First-principles data

r²SCAN+rVV10 gives the reaction O-Fe(iPr-amd)* + NH3 → O-Fe(NH2)* + HiPr-amd (co-reactant's ligand exchange; following O-H* + Fe(iPr-amd)2 → O-Fe(iPr-amd)* + HiPr-amd; the grafted Fe is bonded to one O and one OH of the surface; iPr-amd = N,N'-diisopropylacetamidinato) on α-cristobalite SiO2(101) with 4.9 single Si-OH groups per nm² (1.63 nm² cell) a Fe-N bond length of the newly formed bond in the product of 1.85 angstrom.